First-principles data

r2SCAN gives C$_{26}$H$_{18}$Se$_{2}$ (P$\bar{1}$, no. 2) (under 1 GPa pressure) (remark: doubtful) a hole conductivity effective mass (directional harmonic mean) of 3.187 m0.